According to ωB97M-V/SMD//B3LYP-D4 with no outer waters, [Ce(C6H8N3O2)(H2O)7]²⁺(aq) (tricapped trigonal prismatic, doublet, ligand bound by 1 amine N and 1 carboxyl O, protonated at ring N; ligand, in any protonation state: L-histidinate) has an intrinsic atomic orbital charge on Ce of 1.42 e, an intrinsic atomic orbital charge on the L-histidinate ligand of -0.40 e, a mean intrinsic atomic orbital charge per water ligand of 0.14 e, an intrinsic atomic orbital charge on the most positive H of 0.426 e and a spin population on Ce of 1.01.
At the ωB97M-V/SMD//B3LYP-D4 with no outer waters level, [Ce(C2H3O2)3(H2O)4] in aqueous solution (distorted tricapped trigonal prismatic, doublet, ligand bound by 5 carboxyl O; ligand, in any protonation state: acetate) shows an intrinsic atomic orbital charge on Ce of 1.38 e, a mean intrinsic atomic orbital charge per acetate ligand of -0.62 e, a mean intrinsic atomic orbital charge per water ligand of 0.12 e, an intrinsic atomic orbital charge on the most positive H of 0.424 e and a spin population on Ce of 1.01.